Q: What does PBEsol give for tetrataenite (NiFe) (at 6 GPa) (remark: without LO-TO splitting)?
A: The highest zone-center phonon frequency is 316 cm⁻¹.

Q: What does PBE give for GaAlAsSb (P3m1, No. 156) (at 1.5 GPa) (remark: without LO-TO splitting)?
A: The highest zone-center phonon frequency is 322 cm⁻¹.